DFT results

## bare Cu(111) slab, C atom (bonded to H and C, and to 3 Cu of the surface; one of 2 alike) of intact adsorbed C2H2, coverage 1.14 per nm²
r2SCAN on r2SCAN+rVV10 geometries results
ground-state Bader charge of C: -0.37 e
Bader charge of C with the core hole (hole charge included): -1.28 e
Bader electrons gained by the adsorbate upon core-hole creation (overestimates the charge transfer): 0.97

## hydroxyl-covered monoclinic ZrO2(001) with a bridging OH density of 7.5 × 10¹⁴ cm⁻², C atom (in C6H16HfN2; bonded to 3 H and N; one of 2 alike) of the adsorbed product of the step O-H* + O-Hf(NEtMe)3* → (O)2Hf(NEtMe)2* + HNEtMe (earlier: Hf(NEtMe)4 binds at O-H and loses NEtMe as HNEtMe), coverage 0.93 per nm²
r2SCAN on r2SCAN+rVV10 geometries results
remark: the product may have lower forms
ground-state Bader charge of C: 0.41 e
Bader charge of C with the core hole (hole charge included): -0.73 e
Bader electrons gained by the adsorbate upon core-hole creation (overestimates the charge transfer): 0.17
spread of the C 1s initial-state shifts across like atoms (highest minus lowest): 0.11 eV